First-principles data

Cs3NpO4(OH)2·3H2O (C2/c) by r²SCAN shifted to the HSE06 gap => refractive index at 589 nm in a direction 6° from the a axis 1.62, refractive index nb at 589 nm 1.72, refractive index at 589 nm nearly normal to the ab plane 1.76